Calculated properties

r²SCAN+SOC gives the (100) surface of BaGa4 (space group I4/mmm) (9.1 Å film) a surface energy γ of 0.8 J m-2.

GGA-PBEsol predicts that the (110) face of CrIrAl$_{2}$ (space group Fm$\bar{3}$m, #225) (4.2-Å-thick slab) has a magnetic moment of 1.0 μB per atom.

MACE-MPA-0 (machine-learned potential) gives Ta$_{5}$Nb$_{2}$C$_{7}$ (space group R$\bar{3}$m, #166) a C$_{44}$ of 233.8 GPa and a Poisson's ratio from the Hill-averaged bulk and shear moduli of 0.266.

HSE gives Y2ScNiZn2 (space group P2/m) a calculated E$_{gap}$ of 0.0 eV.

GGA-PBEsol predicts that Y$_{3}$RuO$_{6}$ (space group R$\bar{3}$, #148) has a maximum local spin moment of 1.154 μ_B.

r²SCAN gives Sb incorporated on the Te sublattice (next to 3 Cd and 1 Hg) in MgCd$_{2}$Hg$_{4}$Te$_{7}$ (space group Cm, #8) (substitution level 1/21) (remark: doubtful) a substitution energy E$_{sub}$ of 1.5 eV.

TM gives a neutral Pt monovacancy (site 4 of 4) in ZrTi$_{2}$Pt$_{9}$ (space group P4/mmm, #123) (supercell size: 24 atoms, reference: pure elements) (remark: doubtful: it includes the strain energy of another functional's geometry) an E$_{form}$ of 2.4 eV.

HSE gives a neutral B interstitial in MgSc$_{2}$Sn (space group P4/mmm, #123) (supercell size: 32 atoms, reference: pure elements) (remark: doubtful: it includes the strain energy of another functional's geometry) an E$_{form}$ of 0.8 eV.

LDA (VWN) predicts that the (010) face of InSn$_{5}$ (space group Cmmm, #65) (21.6-Å-thick slab) (remark: doubtful) has a near-Fermi-level density of states (DOS, window half-width ≈ 0.2 eV) of 0.599 states/eV per atom.

SevenNet-l3i5 (machine-learned potential) predicts that Mg$_{5}$CdS$_{6}$ (space group C2/m, #12) has a cell volume per atom of 18 Å³ per atom.

r²SCAN predicts that Ca$_{4}$Y$_{3}$ScTe$_{8}$ (space group R$\bar{3}$m, #166) has a near-Fermi-level density of states (DOS, window half-width ≈ 0.4 eV) of 0.481 states/eV per atom.

LAK gives ordered Sc$_{0.5}$In$_{0.5}$N (space group Pmma, #51) an average electron effective mass of 0.42 m_0.

r²SCAN predicts that the (100) face of SrAg$_{4}$Ge$_{2}$ (space group Cmmm, #65) (8.8-Å-thick slab) has a work function of 3.7 eV.

r²SCAN+rVV10 predicts that a neutral N vacancy (site 5 of 5) in Hf3Zr3CN5 (space group Pmm2) (24-atom cell) has a near-Fermi-level density of states (DOS, window half-width ≈ 0.4 eV) of 0.279 states/eV per atom.

r²SCAN gives Ag$_{4}$Ge$_{2}$S$_{4}$TeSe (space group Cm, #8) an E$_{form}$ of -0.3 eV/atom.

r²SCAN predicts that the (110) surface of RuNi4Ga5 (space group P4/mmm) (6.2 Å film) has a surface energy γ of 1.3 J m-2.